Calculated properties

Task: estimate the r2SCAN result for wurtzite CdS in P63mc (+2% uniaxial strain along [0001]).
Answer: lowest optical phonon at the zone centre (negative if imaginary) 43.03 cm⁻¹, mean electronic relative permittivity 5.421 and long-wavelength refractive index (mean over directions) 2.328
As measured, unstrained CdS (wurtzite, P63mc) has an electronic permittivity of 5.4 and a refractive index of 2.529.

Task: estimate the SevenNet-0 (machine-learned potential) result for CoIn2 in P4/mmm, no. 123.
Answer: formation energy 0.00 eV/atom

Q: What does GFN1-xTB (tight binding) give for Al4P3As in I-42m, no. 121 (remark: without LO-TO splitting)?
A: The highest zone-center phonon is 392 cm-1.

Q: What does DD-RSH-CAM give for RbYSeTe in R3m, no. 160?
A: The computed smallest direct gap is 3.381 eV.

Q: What does LDA give for SbB3O6 in C2?
A: The electron effective mass is 0.81 m_e.

Q: What does SCAN give for wurtzite AlAs in P6_3mc, no. 186?
A: The energy relative to the zinc blende structure is 7.96 meV/atom.

Task: estimate the vdW-DF2 result for Ag2HfBr6 in P-31m, no. 162.
Answer: volume 32.5 Å³/atom

Task: estimate the r2SCAN result for In8NP7 in P-4m2, no. 115.
Answer: lowest optical phonon at the zone centre (negative if imaginary) 62.15 cm⁻¹, mean lattice thermal conductivity at 300 K 33.73 W/(m K), lattice thermal conductivity across the c axis at 300 K 33.56 W/(m K), lattice thermal conductivity along the c axis at 300 K 34.07 W/(m K) and mean lattice thermal conductivity at 300 K with a single isotope of each element 33.89 W/(m K)